As measured, ZnS (F-43m) has an electron mass of 0.34 m_e (cubic). Within r²SCAN+D3(BJ), zinc-blende ZnS (F-43m) is found to have an electron band mass of 0.20 m0.
Within DFT-r2SCAN, Li2CN2 (I4/mmm) (+3% biaxial strain in the (001) plane) is found to have an electron band mass of 0.78 m0.